LaPt5 in P6/mmm, no. 191 by RPBE → density of states within about 0.4 eV of the Fermi level 0.685 states/eV per atom
monoclinic NbTe2 in C2/m, no. 12, niobium-site indium (InNb) (site 1 of 2), 1 in 9 by r2SCAN+D3(BJ) → density of states within about 0.4 eV of the Fermi level 0.451 states/eV per atom
TiTe2, freestanding sheet by LDA → density of states within about 0.4 eV of the Fermi level 0.522 states/eV per atom
AgScBr4 in R-3m, no. 166, neutral interstitial bromine (Br(i)), 24-atom cell by PBE+D3(BJ) → density of states within about 0.4 eV of the Fermi level 0.787 states/eV per atom
Ti4Ta2NbMoC8 in Pm, no. 6 by r2SCAN → density of states within about 0.4 eV of the Fermi level 0.305 states/eV per atom, energy of mixing from Ti2TaNbC4 and Ti2TaMoC4 in the R3m structure -0.972 meV/atom
PtPdAu2 in P2/m, no. 10 by PBE → density of states within about 0.4 eV of the Fermi level 0.671 states/eV per atom
Cd3Pr in Fm-3m, no. 225 by SCAN (remark: not the ground state) → density of states within about 0.4 eV of the Fermi level 1.233 states/eV per atom, spin polarisation near the Fermi level 77.63 %, largest spin moment on one atom 2.159 μB
Ti2IrNiSi2 in P21/m, no. 11 by PBE → density of states within about 0.4 eV of the Fermi level 0.674 states/eV per atom
MgSc2Ga2 in P4/mbm, no. 127, magnesium-site aluminum (AlMg), 1 in 6 by PBEsol → density of states within about 0.4 eV of the Fermi level 0.657 states/eV per atom
CdSnP2 in R3m, no. 160, tin-site bismuth (BiSn), 1 in 7 by PBE (remark: doubtful) → density of states within about 0.4 eV of the Fermi level 0.191 states/eV per atom
ScVSi2S2 in P4mm, no. 99, neutral vacancy on the vanadium sublattice (v(V)), 24-atom cell by revPBE → density of states within about 0.4 eV of the Fermi level 0.355 states/eV per atom
AuAg3Cu8Sn4 in Cm, no. 8, neutral gold-on-silver antisite (AuAg) (next to 2 Ag, 1 Au, 5 Cu and 4 Sn), 32-atom cell by PBE → density of states within about 0.4 eV of the Fermi level 0.303 states/eV per atom
Co3Pd in Pmm2, no. 25, cobalt-site copper (CuCo) (site 3 of 3), 16.7% Cu by RPBE → density of states within about 0.4 eV of the Fermi level 0.961 states/eV per atom, spin polarisation near the Fermi level -65.60 %, net spin moment of the cell 8.887 μB, largest spin moment on one atom 1.761 μB
Ga4SeS2Te3 in Cm, no. 8 by LDA → density of states within about 0.4 eV of the Fermi level 0.284 states/eV per atom
BaPd2P2 in Fmmm, no. 69, phosphorus-site selenium (SeP) (4-fold site), 1 in 12 by rev-vdW-DF2 → density of states within about 0.4 eV of the Fermi level 0.365 states/eV per atom
W2AlN in P63/mmc, C substituting for N, 1 in 8 by r2SCAN → density of states within about 0.4 eV of the Fermi level 0.519 states/eV per atom
Hf2Ti3NbN6 in C2/m, no. 12, nitrogen-site carbon (CN) (next to 3 Hf and 3 Ti), 16.7% C by PBEsol → density of states within about 0.4 eV of the Fermi level 0.365 states/eV per atom
W3MoGe2Si6 in Imm2, Zn substituting for Si (next to 2 Ge, 3 Si and 5 W), 8.33% Zn by PBE → density of states within about 0.4 eV of the Fermi level 0.252 states/eV per atom
Hf3TiC4 in Pmmm, no. 47 by SCAN → density of states within about 0.4 eV of the Fermi level 0.129 states/eV per atom
Sn2AuAg4In5 in Cm, no. 8 by PBEsol → density of states within about 0.4 eV of the Fermi level 0.390 states/eV per atom
RuNi in R-3m, no. 166, nickel-site platinum (PtNi), under -0.8% of biaxial strain in the (0001) plane ({111} on the underlying cubic axes), 25% Pt by PBE → density of states within about 0.4 eV of the Fermi level 1.321 states/eV per atom
TaTe2, freestanding sheet by LDA (remark: doubtful) → density of states within about 0.4 eV of the Fermi level 0.755 states/eV per atom
WCrPN in P3m1, no. 156 by WC (remark: doubtful) → density of states within about 0.4 eV of the Fermi level 0.679 states/eV per atom
VCr5Si2 in P-4m2, no. 115 by r2SCAN → density of states within about 0.4 eV of the Fermi level 0.602 states/eV per atom, energy of mixing from V3Si and Cr3Si in the Pm-3n structure -24.99 meV/atom
TiGeSi in Fdd2, no. 43, neutral interstitial hydrogen atom (H(i)), 36-atom cell by r2SCAN → density of states within about 0.4 eV of the Fermi level 0.315 states/eV per atom
NiSe2 in Pa-3, no. 205, neutral nickel-on-selenium antisite (NiSe), 24-atom cell by PBEsol → density of states within about 0.4 eV of the Fermi level 0.690 states/eV per atom
NaPt3B in P6/mmm, no. 191, neutral vacancy on the sodium sublattice (VNa) (14-fold site), 30-atom cell by LDA → density of states within about 0.4 eV of the Fermi level 0.303 states/eV per atom
Al2Cd in I4/mmm, no. 139 by PBEsol → density of states within about 0.4 eV of the Fermi level 0.408 states/eV per atom
LiPt in P-6m2, no. 187, neutral vacancy on the platinum sublattice (VPt), 36-atom cell by PBE (remark: doubtful) → density of states within about 0.4 eV of the Fermi level 0.355 states/eV per atom
delta-Pd2Al3, palladium-site platinum (PtPd), 1 in 12 by MS2 → density of states within about 0.4 eV of the Fermi level 0.243 states/eV per atom
SnGe7C4 in Cm, no. 8 by GFN1-xTB (tight binding) → density of states within about 0.4 eV of the Fermi level 0.110 states/eV per atom
Si2CGe in R3m, no. 160, under +0.5% of biaxial strain in the (0001) plane (on the ordered crystal's own axes) by vdW-DF-C09 → density of states within about 0.4 eV of the Fermi level 0.196 states/eV per atom